Computed values

According to HSE06 hybrid DFT, interstitial O near the a-ZrO2/a-Al2O3 interface (at a depth of 4.9 Å in amorphous Al2O3 from interface 1, bonded to 2 Al + 1 O for q = +2 and to 4 Al for q = -2) (remark: one site in one model; this method missed its lab check; includes rebonding) has a vertical defect level above the valence band edge of amorphous ZrO2, charge state +1 to 0 of 3.17 eV, an E_relax after vertical transition (+1 → 0) of 2.12 eV and a ΔQ between the relaxed geometries of charge states +1 and 0 of 9.0 amu^½ Å.